## MoBr4 on the Si-terminated (112) surface of tetragonal MoSi2 bearing 4.0 N(CH3)2 species per nm², A = 1.24 nm²
rev-vdW-DF2 results
remark: an adsorbed state may be short-lived
longest Mo–Br bond in the adsorbed species: 2.44 Å